crystal  symmetry  case  functional  remark  result
diamond cubic Si  Fd-3m  interstitial Ti, net spin 2 μB at charge +2 and 3 μB at charge +1  r²SCAN + one-dimensional multiphonon theory with HSE06 coupling  one charge would lose its carrier to a band; this level is far from its measurements; depends on where the coupling is taken; such values missed their lab check badly, and real capture can be far faster  direct multiphonon capture cross-section at 300 K (hole capture at charge +1) 1.4e-20 cm²
a-HfO2 with a surface OH coverage of 6.7 per nm²  -  chlorotrimethylsilane adsorbed, 1.19 nm² cell, gas at 10 Pa  transition-state theory on ωB97M-V//r²SCAN+rVV10  not checked against measurements; one patch of a glass that a learned potential made  log10 of the equilibrium fractional coverage by the intact molecule, ignoring reactions (250 °C) -3.9
ZrSi2  Cmcm  point defect V_Zr  r²SCAN + dilute-defect thermodynamics with r²SCAN vibrations  this method missed its lab check on diffusion in compounds  log10 of the equilibrium concentration per lattice site at 400 °C (stoichiometric crystal) -8.3; log10 of the equilibrium concentration per lattice site at 400 °C (0.2 at.% excess Si) -2.5; log10 of the equilibrium concentration per lattice site at 400 °C (0.2 at.% excess Zr) -19.7
alpha-Zr  -  r2SCAN structure  r²SCAN + SOC + Boltzmann transport with a constant mean free path  the same calculation in r2SCAN missed its lab check  apparent carrier density from the size of the mean Hall coefficient at 295 K 3.93 ×10²² cm⁻³; Hall mobility at 295 K per nm of mean free path 1.10 cm²/(V s)
layered hexagonal (held flat) AlN with Sc on 37.5% of the cation sites  -  stress-free, one quasi-random Al30Sc18N48 cell  r²SCAN+rVV10  the same calculation in HSE06 missed its lab check  theoretical band gap (counting any defect levels) 1.86 eV
otherwise H-terminated Si0.5Ge0.5(001)-(2×1)  -  reaction SiH2Cl2(g) → SiH2Cl* + Cl* (dissociative adsorption) at the two atoms of one dimer (bare Si and bare Si), 2.46 nm² cell  transition-state theory on ωB97M-V//r²SCAN+rVV10  r2SCAN+rVV10 missed its lab check on barriers; one random arrangement of the alloy  log10 of the rate of crossing the barrier in s⁻¹ (from the gas at 1 Torr, per free site, 400 °C) 3.5; log10 of the rate of crossing the barrier in s⁻¹ (from the gas at 1 Torr, per free site, 600 °C) 3.1; log10 of the rate of crossing the barrier in s⁻¹ (from the gas at 1 Torr, per free site, 800 °C) 2.8; log10 of the rate of crossing the barrier in s⁻¹ (from the gas at 1 Torr, per free site, 1000 °C) 2.7; log10 of the rate constant of crossing the barrier in s⁻¹ (from the adsorbed state, 400 °C) 10.8; log10 of the rate constant of crossing the barrier in s⁻¹ (from the adsorbed state, 600 °C) 11.0
polar o-phase (Pca21) Hf0.5Zr0.5O2 (001) film with 6 layers of metal ions and vacuum on both sides  -  polar axis c, Hf and Zr in alternate planes, with 1 NH3 taken up on each face per 26 Å² cell, faces named by its polarization as cut  r²SCAN+rVV10  not checked against measurements; the film left that phase as it relaxed, and what it became depends on the search; sensitive to the arrangement of H  vacuum level at the polarization's positive face minus that at its negative face 0.02 eV
substitutional Sb at a site 2.1 Å below the Mo(110) surface  -  -  rev-vdW-DF2  -  height of Sb above the clean surface's top atoms -2.12 Å; displacement of Sb from the lattice site 0.00 Å; distance from Sb to the nearest Mo 2.77 Å; Bader charge of Sb -0.28 e; largest displacement of a host atom 0.13 Å
antifluorite Ir2P  -  -  rev-vdW-DF2  not checked against measurements  harmonic free energy of formation at 200 °C (from solid Ir and black phosphorus) -0.347 eV/atom; harmonic free energy of formation at 300 °C (from solid Ir and black phosphorus) -0.346 eV/atom; harmonic free energy of formation at 400 °C (from solid Ir and black phosphorus) -0.345 eV/atom
gaseous SnMe3(OAc)⁺  -  doublet, cation of: (acetato)trimethyltin  ωB97X-D3(BJ)  -  zero-point energy 4.314 eV
amorphous InGaZnO4 with a low mass density of 4.75 g cm⁻³  -  Zn atom (with a share of the trapped electrons; neighbours O at 1.92 and 2.02 Å; nearest metal Zn at 2.32 Å; 4.16 Å from the defect) at interstitial H (charge -1; as a hydroxyl; nearest metals Zn at 2.4 Å, Zn at 2.4 Å, Zn at 2.5 Å, Zn at 2.5 Å and Ga at 2.6 Å)  LAK on r²SCAN geometries  such values missed their lab check; a learned potential made the glass; it may ionize in a larger cell; metals trap two of the electrons, and in HSE06 such forms are almost never as stable as charge +1  quadrupole coupling C_Q of ⁶⁷Zn 40.3 MHz; field-gradient asymmetry η 0.55
reaction Cu(dmap)2* → Cu(CH3N(CH3)CH2C(CH3)O)(dmap)* + H* on Cu(111)  -  dmap: 1-dimethylamino-2-propoxide  harmonic transition-state theory on r²SCAN+rVV10//rev-vdW-DF2  the same calculation in rev-vdW-DF2 missed its lab check on barriers  log10 of the forward rate constant in s⁻¹ (200 °C) 6.6; log10 of the forward rate constant in s⁻¹ (300 °C) 7.8; log10 of the forward rate constant in s⁻¹ (400 °C) 8.7; log10 of the backward rate constant in s⁻¹ (300 °C, per site at unit coverages) 6.1; log10 of the reaction probability per collision from the gas (300 °C) 0.0
Si3N4  P63/m  β-Si3N4-type structure, in compression along [0001], other stresses relaxed  DFT (PBEsol)  -  true compressive stress (at 0.8% compressive strain) 4.02 GPa; true compressive stress (at 2% compressive strain) 10.3 GPa; true compressive stress (at 4% compressive strain) 21.8 GPa; true compressive stress (at 6% compressive strain) 34.3 GPa; true compressive stress (at 8% compressive strain) 48.2 GPa; true compressive stress (at 10% compressive strain) 63.5 GPa
gaseous AlEt3(AsH3)  -  -  PBE0-D3(BJ)  -  dipole moment 2.41 D; HOMO energy -6.59 eV; theoretical HOMO-LUMO gap 5.92 eV; zero-point energy 570.2 kJ/mol; standard entropy at 298 K 520 J/(mol K); harmonic wavenumber of the strongest infrared band 3014 cm-1
bare Ru(0001)  -  ordered monolayer of the alcohol C18H38O (R-OH → RO* + ½ H2, R = octadecyl)  rev-vdW-DF2  not checked against measurements; a small difference, which magnifies errors  reaction energy per added molecule (on going from 3.97 to 4.54 per nm², negative if favourable) -1.8 eV; reaction energy per added molecule (on going from 4.54 to 5.29 per nm², negative if favourable) -1.7 eV
amorphous Rh65B35  -  melt-quenched  r²SCAN on PBEsol geometries  not fully relaxed; a learned potential made the glass  rough share of the projected density of states at the Fermi level (on Rh) 98 %; rough share of the projected density of states at the Fermi level (on B) 2 %
direct dissociation of CN* to adsorbed C and adsorbed N over Rh(111)  -  -  rev-vdW-DF2  -  C-N distance in the transition state (breaking bond) 1.84 Å; magnitude of the transition state's imaginary frequency (rigid slab) 332 cm-1; net Bader charge on the adsorbate in the transition state -0.86 e; zero-point correction to the forward barrier -0.05 eV
scission of surface-bound Al(C2H5)Cl2 into surface-bound AlCl2 and C2H5 on the Al termination of θ-CuAl2(001)  -  -  RPBE//rev-vdW-DF2  this method puts whole depositions too far uphill  reaction energy (each species adsorbed separately) 0.05 eV
wurtzite ZnO doped with 8.33% Mg on the cation sites  -  stress-free, one quasi-random Zn44Mg4O48 cell, uniform polarization reversal through the layered hexagonal structure  DFT (PBEsol)  not checked against measurements  switching barrier 105.7 meV per formula unit; energy of the reversed state relative to the start, with the dopants left in place 0.0 meV per formula unit
wurtzite Al0.67Sc0.33N co-doped with Mg (8.33% of cation sites) and Ti (8.33% of cation sites)  -  stress-free, one quasi-random Al24Sc16Ti4Mg4N48 cell  r²SCAN+rVV10  -  effective coordination number of Mg 3.9; mean bond length of Mg 2.075 Å; effective coordination number of N 3.7; mean bond length of N 1.962 Å
non-crystalline In–Ga–Zn oxide with [In]:[Ga]:[Zn] = 2:1:1  -  Zn atom (bonded to 4 O; 3.44 Å from the defect) at an O vacancy holding one H (charge +1; as H on metal; the missing O was bonded to 1 In, 1 Ga and 2 Zn; nearest metals In at 1.9 Å, Zn at 2.0 Å, Zn at 2.1 Å, Ga at 2.2 Å and Ga at 3.6 Å)  DFT (r2SCAN)  such values missed their lab check; a learned potential made the glass  quadrupole coupling C_Q of ⁶⁷Zn 15.5 MHz; field-gradient asymmetry η 0.79
a single Ru adatom on one layer of pseudomorphic Cu on Co(0001)  -  -  RPBE  the same calculation in r2SCAN+rVV10 missed its lab check on metal adatoms; the added element's arrangement is assumed  adsorption energy from the free atom (negative if bound) -2.862 eV
TiN(111) capped by 1 ML O in the next-layer N positions, with one in three O bearing H  -  reaction O-H* + HfCl4 → O-HfCl3* + HCl at a full inhibitor layer of trimethoxy(propyl)silane (bound by Si(nPr)(OMe)3 + H* → SiC5H13O2* + CH4O; 1.8 per nm²), 1.62 nm² cell, gas at 10 Pa  transition-state theory on r²SCAN+rVV10  not checked against measurements; an unconfirmed saddle; other bonds change too; the separated products may be too high; with estimated vibrations  log10 of the net rate per site in s⁻¹, ignoring competing reactions (150 °C) -1.5; log10 of the net rate per site in s⁻¹, ignoring competing reactions (250 °C) -1.6; log10 of the net rate per site in s⁻¹, ignoring competing reactions (350 °C) -1.6
zinc-blende GaAs  -  point defect Sn_As, charge -1, no free-carrier scattering  PBEsol (partly with r²SCAN force constants) + T-matrix and Boltzmann transport  the same calculation in r2SCAN missed its lab check on dopants that give free carriers; the defect's scattering is probably a little low  threshold defect concentration (lowering the lattice thermal conductivity at 300 K by 10%) 1.9e+19 cm⁻³; threshold defect concentration (lowering the lattice thermal conductivity at 300 K by 50%) 5.1e+20 cm⁻³
the aqueous equilibrium [Co(C6H6O7)(H2O)3] ⇌ [Co(C6H5O7)(H2O)3]⁻ + H⁺  -  ligand, in any protonation state: citrate  ωB97M-V/SMD//B3LYP-D4 with 12 explicit outer waters  this method missed its lab check; the method's mean absolute error on like measurements is 1.6 log units  pKa at 25 °C 4.1; standard Gibbs energy of reaction at 25 °C 23.6 kJ/mol
porous OSG (SiCOH) network of composition Si27C18O45H54 with three Si atoms for every two methyl groups  -  reaction Si-O + HF → Si-F + H-O of one molecule with one Si-O bond, at one 1.62 Å bond picked for a low transition state, with the attacked Si bonded to 3 O and 1 C, and the leaving O to 2 Si at an angle of 136° to the bond  r²SCAN+rVV10  barely checked against measurements; the glass is a bond-switching model; probably about 0.2 eV too low, to judge by coupled cluster on molecules; the highest of 2 saddles  transition-state energy (relative to the free gas and the empty glass) 0.61 eV; activation barrier (from the molecule's lowest state beside the bond) 1.10 eV
amorphous MoO3 with 4.1 OH per nm² (a model of molybdenum's native oxide)  -  tetrakis(dimethylamido)hafnium adsorbed on a full inhibitor layer of (dimethylamino)trimethylsilane (bound by SiMe3(NMe2) + H* → SiC3H9* + C2H7N; 2.7 per nm²), less one molecule per cell,, 1.46 nm² cell, gas at 10 Pa  transition-state theory on optB88-vdW//r²SCAN+rVV10  not checked against measurements; its electronic state is in doubt; one patch of a glass that a learned potential made; with estimated vibrations  log10 of the equilibrium fractional coverage by the intact molecule, ignoring reactions (250 °C) -0.6
O-deficient, Lu-doped monoclinic ZrO2 (P21/c), 6.25% of cation sites holding Lu and 1.56% of O sites empty for charge neutrality  -  clamped to the polar phase's (001) plane at +2% biaxial strain, in its own lowest orientation, one quasi-random Zr30Lu2O63 cell  DFT (LDA)  not checked against measurements  mean static permittivity (at fixed strain) 18.9; static permittivity normal to the film (at fixed strain, with its long axis in the film's plane and its twofold axis in the film's plane) 21.3; mean optical permittivity 5.19; lowest principal static permittivity (at fixed strain) 16.1; middle principal static permittivity (at fixed strain) 19.3; highest principal static permittivity (at fixed strain) 21.3
surface step CCHCHCHO* + O* → CCHCHCO* + OH* on the (110) face of tungsten  -  -  optB88-vdW//rev-vdW-DF2  the same calculation in rev-vdW-DF2 missed its lab check  activation barrier from the separately adsorbed reactants 1.69 eV
surface dissociation step SiHI* + * → SiI* + H* on Co/Si-terminated CoSi(100)  -  -  RPBE//rev-vdW-DF2  not checked against measurements; a bond is so stretched that an adsorbate may be little more than its pieces  reaction energy (each species adsorbed separately) -0.02 eV
4H-SiC(0001) slab with one H atom bonded to each top-layer Si atom  -  O atom (in ClMoO2; bonded to Mo; one of 2 alike) of the adsorbed product of the step Si-H* + MoO2Cl2 → Si-MoO2Cl* + HCl, coverage 1.02 per nm²  r²SCAN ΔSCF on r²SCAN+rVV10 geometries  its lab check passed, but had no case like this; the product may have lower forms; less sure, as electrons probably drifted into a level that the hole pulls down  core-level O 1s binding energy (from the vacuum level of the adsorbate-free surface, calibrated to one measured line) 536.26 eV
polar orthorhombic (Pca21) HfO2 with La on 6.25% of the cation sites and compensating vacancies on 1.56% of the O sites, with the dopants filling adjacent cation planes in turn, normal to the polar phase's c axis  -  stress-free, Hf30La2O63 cell, uniform polarization reversal with oxygen crossing the cation planes, through Pbcm  DFT (r2SCAN)  the same calculation in r2SCAN+rVV10 missed its lab check; real films switch at far lower fields  intrinsic coercive field from the path's steepest slope (forward) 16.9 MV/cm; intrinsic coercive field from the path's steepest slope (backward) 16.9 MV/cm